Computed values

Task: estimate the transition-state theory on rev-vdW-DF2//r2SCAN+rVV10 (no better than guessing on published processes) result for the initial uptake of HfCl4 after the inhibitor bis(dimethylamino)dimethylsilane (100 Pa; a full layer wherever it stays) on clean (001) surface of C54-phase TiSi$_2$ compared with an amorphous SiO$_2$ surface bearing 4.1 OH/nm² (under 10 Pa of precursor) (remark: this method missed its lab check on sticking probabilities; first steps on ideal surfaces, not a film's selectivity; one patch of a glass that a learned potential made; the slab has a lower form; this approach missed its lab check on selectivity; uptake on SiO2 is rough; uptake on TiSi2(001) may be too high).
Answer: log₁₀ of the uptake-rate ratio of TiSi$_2$(001) to SiO$_2$ at 150 °C -2.5 and log₁₀ of the uptake-rate ratio of TiSi$_2$(001) to SiO$_2$ at 250 °C 2.2